Computed values

Au3Ti2 (C2/m) by DFT (PBEsol) -> magnetization M 0.3 μB per atom
IrCo7 (Fm-3m) by optB86b-vdW -> magnetization M 1.4 μB per atom
CdCrF6 (R-3) by r2SCAN meta-GGA -> magnetization M 0.2 μB per atom
Co8Pd (I4/mmm), +3% biaxial strain in the (001) plane, other dimensions held by PBEsol+SOC -> magnetization M 1.6 μB per atom